Simulation summary

At the HSE06 level, a native oxygen interstitial in hexagonal lanthanum oxide (net spin 0 μB at charge 0 and 1 μB at charge -1, in a metastable form at charge -1) (remark: one charge is never the lowest (negative U); the host also self-traps holes; such values missed their lab check) shows a full width at half maximum of the emission band at 0 K for hole capture at charge -1 of 0.48 eV.
At the rev-vdW-DF2 level, the reaction CHCHCHCHC* + O* → CCHCHCHC* + OH* on Pt(111) (remark: not checked against measurements) shows a Δ_rE for separately adsorbed species of -0.13 eV.
According to RPBE, a single Zn adatom on TiN(111), with a full layer of NH in the places of the next N (unreacted with the surface) (remark: the same calculation in r2SCAN+rVV10 missed its lab check; an idealized termination) has an adsorption energy relative to the isolated gas-phase atom (positive = exothermic) of 0.00 eV.
At the r2SCAN level, Cr_i diffusion in dititanium nitride (space group P42/mnm, No. 136) shows a m_Cr at the TS of 0.32 μB, a V_rel (saddle point) of 9.9 Å^3, a nearest chromium-titanium distance at the transition state of 2.02 Å and a nearest chromium-nitrogen distance at the transition state of 2.21 Å.
At the r2SCAN level, a sodium interstitial in wurtzite gallium nitride (charge +1) shows a Na self-force constant along the softest principal axis of 11.9 eV/Å², an on-site force constant of Na along the intermediate principal axis of 17.4 eV/Å² and a maximum principal value of the onsite force-constant tensor Φ_ii of the sodium atom of 17.4 eV/Å².
At the r2SCAN-D4//ωB97X-D3(BJ) level, the gas-phase ligand exchange ScCl3 + SiF4 → ScCl2F + SiClF3 (remark: not checked against measurements; the saddle lies below the separated products; part of the path wasn't followed, so the barrier may be higher) shows an enthalpy of the singlet transition state relative to the separated reactants at 298 K of 0.2 kJ mol⁻¹.
At the RPBE//r2SCAN+rVV10 level, the etch step (*Ge)GeH2(OH) + HF(g) → *GeH + GeH2F(OH)(g) (HF breaking the last Ge-Ge back bond) on hydrogen-terminated germanium (111) with one Ge-H bond per top-layer atom (1.25 nm² cell) (remark: not checked against measurements) shows an energy of adsorption before reaction (negative = favourable) of -0.29 eV, a relative energy of the separated products (separated reactants = 0) of -0.34 eV, an E(adsorbed products) − E(separated reactants) of -0.06 eV and an E_des of the gaseous product of -0.28 eV.
According to HSE06 ΔSCF, an In atom (bonded to 1 O at 2.07 Å and 2 P at 2.46 to 2.55 Å; 0.0 Å from the defect's centre; 0.9 Å into the InP from the interface) at an In dangling bond (backed by two P and one O) (charge +1; 0.9 Å into the InP from the interface) in a stack of Al2O3 on the In-terminated (001) face of InP (remark: atoms' shifts narrowly missed their lab check; one small model of the interface; includes a wider rearrangement of the stack) has an In 3d core-level shift relative to the same atom in the defect-free structure of 1.01 eV.
At the r2SCAN ΔSCF on r2SCAN+rVV10 geometries level, a Sn atom (in C3H10NOSn; bonded to O, C and N, and to 2 O of the surface) of the adsorbed product of the step O-SnMe(NMe2)2* + H2O → O-SnMe(NMe2)(OH)* + HNMe2 (earlier: SnMe(NMe2)3 binds at O-H and loses NMe2 as HNMe2) on non-crystalline InGaZnO4 carrying 6.9 OH per nm² of surface (coverage 0.86 per nm²) (remark: its lab check passed, but had no case like this; one small patch, and a learned potential made the glass; the surface is metastable, as it has a lower form; its calibration, in a metal, may not carry over; the product may have lower forms) shows a BE(Sn 3d5/2) relative to E_vac of the surface prior to adsorption (single-line experimental calibration) of 491.63 eV.
At the rev-vdW-DF2 level, a 6-layer stack of BN in Ab Bc Ab Bc Ca Ab stacking (sites lettered from the bottom, anions in capitals) (remark: not checked against measurements; this method probably binds layers somewhat too strongly) shows an E_b per interface of 21.42 meV/Å^2.
At the LC-ωPBE-D3(BJ)/SMD//B3LYP-D4 level, Si-N bond scission by aqueous H3PO4 in Si(NH2)3-NH2 (a model cluster for Si3N4) (1 further explicit water, etchant at 1 mol/L, associative path) (remark: this method missed its lab check) shows a ΔG_RC relative to isolated reactants (T = 25 °C) of -33.2 kJ mol⁻¹, a Gibbs free energy difference ΔG at 25 °C of transition state 1 (Si-O formation accompanied by H transfer) with respect to the sum of the isolated reactants of -10.2 kJ mol⁻¹, a Gibbs energy of the addition intermediate at 25 °C measured from the isolated reactants of -100.2 kJ mol⁻¹, a Gibbs free energy change ΔG on going from the separated reactants to the second TS (Si–N scission) at 25 °C of -54.6 kJ mol⁻¹ and a Gibbs free energy of the product complex relative to the separated reactants at 25 °C of -138.8 kJ mol⁻¹.
According to rev-vdW-DF2//r2SCAN+rVV10, the reaction H2O(g) → O(surface) + H2(g) on O-covered Ir(111) at a coverage of 7.9 O atoms/nm², starting from the clean surface (0.76 nm² cell) (remark: r2SCAN+rVV10 missed its lab check) has a mean energy of reaction for building up this coverage from zero of 0.72 eV.
At the r2SCAN level, a Zn atom (bonded to 4 O; 3.93 Å from the defect) at an O vacancy holding one H (charge +1; as H on metal; the missing O was bonded to 1 Ga and 2 Zn; nearest metals Zn at 1.7 Å, Zn at 1.9 Å, Ga at 2.4 Å, Zn at 2.8 Å and Zn at 2.8 Å) in amorphous gallium zinc oxide with an atomic Ga:Zn ratio of 1:5 (remark: such values missed their lab check; a learned potential made the glass) shows a nuclear quadrupole coupling constant C_Q of ⁶⁷Zn of 34.0 MHz and an EFG asymmetry parameter η of 0.31.
According to binary-encounter-Bethe (BEB) theory on G0W0 levels//ωB97X-D3(BJ), gaseous Ag(allyl) (name: (allyl)silver) (remark: not checked against measurements) has a maximum of the total ionization cross section σ_ion(E) for electron collisions of 14.9 Å² and an electron ionization (EI) cross-section peak energy of 74 eV.
At the PBEsol level, the band of the antisymmetric Mo-Cl stretch of Cl bonded to Mo and Rh (one mode per cell) at the reacting site after the step MoCl5 → MoCl4* + Cl* on Rh(111) (clean) (1.0 nm² cell) (remark: the product may have lower forms) shows an avg. bond length (stretching bonds) of 2.359 Å.
At the HSE06 on r2SCAN geometries level, a Ga atom (bonded to 5 O at 1.89 to 2.05 Å) in amorphous indium gallium oxide with an atomic In:Ga ratio of 1:5 (defect-free, quenched sample 8) (remark: such values missed their lab check; a learned potential made the glass) shows a C_Q(⁷¹Ga) of 16.5 MHz.
According to PBEsol + non-self-consistent spin-orbit coupling on rescaled r2SCAN geometries, an unsupported Ø 1.09 nm nanowire with [100] axial orientation, made of diplatinum silicide (space group I4/mmm, No. 139) (24 atoms per repeat, as Pt16Si8, 300 K, current along the wire) (remark: not checked against measurements) has a ballistic electrical conductance for a chemical potential shift of -0.2 eV of 6.06 G₀, a ballistic electrical conductance for a chemical potential shift of -0.1 eV of 5.65 G₀, a ballistic electrical conductance for a chemical potential shift of +0.1 eV of 6.06 G₀ and a ballistic electrical conductance for a chemical potential shift of +0.2 eV of 5.11 G₀.
At the r2SCAN+rVV10//rev-vdW-DF2 level, the reaction MoO(HCl)(NH)* → MoO(NH)* + HCl* on Mo/N-terminated β-Mo2N(001) (remark: the same calculation in rev-vdW-DF2 missed its lab check; the program warned about an electronic state; no saddle was found on the path) shows a maximum energy along the proposed reaction path, relative to the adsorbed reactant of 0.42 eV.
According to RPBE, an O vacancy near the interface of amorphous La2O3 on amorphous SiO2 (1.2 Å into the amorphous SiO2 from interface 1, total charge 0, reaction: Si-Si + a free H atom → Si• + H-Si, or a bridge of H) (remark: one path at one site in one model; may include a change elsewhere in the stack; not checked against measurements) has an E_TS − E_FS of 1.10 eV.
At the B3LYP-D4/C-PCM level, the first transition state in the aqueous cleavage of the Ge-Ge bond of Ge(GeH3)(OH)2-GeH3 (a cluster model of germanium) by F⁻ (4 further explicit waters, etchant at 1 mol/L, associative path; at this point: Ge-F forms) shows a Ge-Ge bond distance (bond to the leaving group) of 2.443 Å, an imaginary-mode frequency ν_i (magnitude) of 60 cm^-1, an internuclear distance of the nascent Ge–F bond of 2.637 Å and an attack angle relative to the bond to the leaving group of 85 degrees.
According to LAK on r2SCAN geometries, an O atom (bonded to 1 In and 3 Zn; 3.41 Å from the defect) at an O vacancy (charge 0; the missing O was bonded to 1 In, 1 Ga and 1 Zn; nearest metals Ga at 1.6 Å, Zn at 1.8 Å, In at 2.5 Å, Zn at 3.2 Å and Ga at 3.3 Å) in amorphous In-Ga-Zn-O (In:Ga:Zn = 1:2:1) (remark: such values missed their lab check; a learned potential made the glass) has a ¹⁷O quadrupolar coupling constant C_Q of 3.13 MHz.
At the optB88-vdW//rev-vdW-DF2 level, MoO2I2(a) → MoO2I(a) + I(a) on the Mo(111) facet (remark: the same calculation in rev-vdW-DF2 missed its lab check; a bond is so stretched that an adsorbate may be little more than its pieces; it probably has a faster way to split) shows a reaction barrier measured from the adsorbed reactant of 0.53 eV.
According to optB88-vdW//rev-vdW-DF2, SiICH3(ads) → SiCH3(ads) + I(ads) on C54-TiSi2(131) (Si/Ti termination, a < b < c) (remark: the same calculation in rev-vdW-DF2 missed its lab check) has a reaction barrier measured from the adsorbed reactant of 0.08 eV.
At the PBEsol level, wurtzite Zn0.67Mg0.33O with Ge on 4.17% of the cation sites and compensating vacancies on 4.17% of the cation sites (stress-free, one quasi-random Zn28Mg16Ge2O48 cell) (remark: not checked against measurements) shows a kt2 (electromechanical coupling) of 15.0 %.
According to r2SCAN+rVV10, the reaction N2H4 → NH2* + NH2* (dissociative adsorption) on unpassivated Cu(110) surface (1.08 nm² cell) (remark: a structure isn't fully relaxed) has a TS bond length of the N–N bond that is cleaved of 1.98 Å and a lower bound on ν_imag at the transition state of 475 cm^-1.
According to r2SCAN on HSE06 geometries, the complex formed by titanium at the gallium position and lithium at the gallium position in β-gallium oxide (charge 0, spin 1/2, on the Ga site with 4 O at a mean 1.84 Å and the Ga site with 6 O at a mean 2.00 Å, about C1 symmetry, nucleus: O with 2 Ga at 1.89 to 2.01 Å and 1 Li at 1.95 Å, with the most spin) has a ¹⁷O quadrupolar coupling constant C_Q of -10.9 MHz and a Voronoi spin population of the atom of 0.752 electrons.
According to RPBE on rescaled r2SCAN geometries, a substrate-free layer, 2.97 nm thick, parallel to the (111) plane of tantalum carbide (space group Fm-3m, No. 225) (23 atomic layers, both faces Ta-terminated, 300 K, current along [1-21]) (remark: not checked against measurements) has a ballistic conductance per unit width G/W of 20.8 G₀/nm, a ballistic conductance per unit cross-sectional area of 0.539 ×10¹⁵ S/m², a ballistic conductance per unit area relative to bulk of 0.494 and a conductivity relative to bulk at the same constant relaxation time of 0.321.
At the LAK on r2SCAN geometries level, a Ga atom (neighbours O at 1.83, 1.86, 1.87 and 1.90 Å; nearest metal In at 3.12 Å; 5.82 Å from the defect) at an O vacancy holding one H (charge 0; as H on metal; the missing O was bonded to 1 In and 2 Ga; nearest metals Ga at 1.8 Å, In at 2.1 Å, Ga at 2.8 Å, In at 3.5 Å and Ga at 3.7 Å) in amorphous indium gallium oxide with an atomic In:Ga ratio of 1:1 (remark: not checked against measurements; a learned potential made the glass; it may ionize in a larger cell; the isotropic part lacks core polarization; this form is never the stable one in HSE06) shows an A_iso(⁶⁹Ga) of 104 MHz, a principal value of A(⁶⁹Ga) with the smallest magnitude of 102 MHz, a ⁶⁹Ga hyperfine tensor eigenvalue of second-largest magnitude of 102 MHz and a ⁶⁹Ga hyperfine principal value (largest in magnitude) of 109 MHz.
At the harmonic transition-state theory on r2SCAN+rVV10//rev-vdW-DF2 level, the reaction CoCp(CO)2* → Co(CO)2* + (Cp)* on Co/Si-terminated CoSi(100) precovered with 1.9 (Cp) per nm² (1.56 nm² cell) (remark: the same calculation in rev-vdW-DF2 missed its lab check on clean surfaces' barriers; the barrier may be far too high, as the path may not begin at the reactant's lowest pose; the energy of spin polarization is rev-vdW-DF2's; the slab's lower magnetic state isn't used; may be too fast, as any rise to the separated fragments isn't counted) shows a log₁₀ of the reaction probability per gas-surface collision at 300 °C, without blocking by the layer of 0.0.
At the r2SCAN on HSE06 geometries level, the complex formed by tantalum at the hafnium position and lanthanum at the hafnium position in ferroelectric orthorhombic hafnium oxide (charge -3, spin 1/2, about C1 symmetry, nucleus: O with 1 Ta at 2.00 Å, 1 Hf at 2.04 Å and 1 La at 2.45 Å, 2.0 Å from the atom with the most spin) (remark: the electron may be partly the host's own) shows a ¹⁷O quadrupolar coupling constant C_Q of 1.95 MHz and a Voronoi spin population of the atom of 0.059 electrons.
According to r2SCAN+rVV10, the reaction Al(N2H4)* + 3 F* → AlF3(N2H4)(g) at the added Al atom (originally bonded to 5 F) on α-AlF3(01-12) with a single AlF3 ad-unit (1.92 nm² cell) (remark: not checked against measurements; a state may be metastable) has an energy required for desorption of the etch product of 3.85 eV.
According to PBE0-D3(BJ) on r2SCAN+rVV10 geometries, one H2 molecule in non-crystalline Hf2Si2O5N2 (at one cell's bottleneck, in a ring of 1 Hf, 5 Si, 4 N and 2 O atoms, centred 1.98 Å from the nearest atom of the undisturbed glass, closest contact H to O 2.15 Å) (remark: not checked against measurements; a learned potential made the glass) has a permeation barrier (highest point on the lowest-barrier path through the glass, relative to the free gas) of 0.80 eV and a diffusion barrier (highest point on the lowest-barrier path through the glass, relative to the lowest-energy site) of 0.85 eV.